Task: estimate the r²SCAN result for the (010) surface of CaNiIn2 in Cmcm (no spin).
Answer: surface energy 0.77 J/m2

Q: What does r²SCAN+rVV10 give for CsSrH3 in Pm-3m, #221?
A: The E_f is -0.50 eV per atom.

Q: What does r²SCAN+rVV10 give for CuInTeS in I212121, #24?
A: The density ρ is 5.58 g/cm^3, the energy above the lowest-energy combination of other phases is 47 meV/atom and the cohesive energy Ec is 3.53 eV per atom.

Q: What does r²SCAN give for InNb6Te8 in R-3?
A: The net spin moment is 0.00 Bohr magnetons per atom.

Q: What does HSE give for Zn2Sn3O8 in P4332, #212?
A: The computed energy gap is 3.58 eV.

Q: What does r²SCAN give for OsSi7O16 in C2?
A: The E_f is -2.66 eV per atom.

Task: estimate the r²SCAN+rVV10 result for TiNiSi-type LaPdSn.
Answer: compression modulus 85 GPa

Task: estimate the r²SCAN result for Fe3NiAs8 in P2/m.
Answer: density ρ 7.35 g/cm^3, energy above the lowest-energy combination of other phases 3 meV/atom, cohesive energy Ec 3.64 eV per atom and density of states at the Fermi level 0.22 per eV per atom

Task: estimate the r²SCAN result for the (10-11) surface of ZnGa2O4 in R-3.
Answer: surface energy 1.30 J/m2

Q: What does r²SCAN give for ThCr2Si2-type LaNi2As2?
A: The V/N is 17.3 Å3/atom.

Q: What does r²SCAN give for the (10-10) facet of TiP-type zirconium monophosphide?
A: The adsorption energy of intact NH3 (r²SCAN) is -1.15 eV.

Task: estimate the r²SCANh result for cesium arsenic bromide in P-3m1, #164.
Answer: net spin moment 0.00 Bohr magnetons per atom